1. RbLiInBr3 (P21/m): r2SCAN+rVV10 m*_DOS (electrons) 1.4 m_0, effective conduction band density of states (300 K) 4.3e+19 cm^-3, energy separation to the next conduction band 0.55 eV, effective mass of holes 9.4 m_0, hole density-of-states effective mass 9.7 m_0, effective density of states at the valence band edge at 300 K 7.6e+20 cm^-3
2. Ti2Co2PdAl5 (P4/mbm): r²SCAN intensity reflection coefficient at 450 nm 46 %, intensity reflection coefficient at 550 nm 55 %, intensity reflection coefficient at 633 nm 57 %, intensity reflection coefficient at 650 nm 58 %
3. Ba2Pd2Ga3 (C2/m): r²SCAN formation energy per atom -0.64 eV/atom
4. KGeF3 (P21/m): r2SCAN+rVV10 b-axis electron effective mass 1.0 m_0, effective electron mass in the a direction 1.9 m_0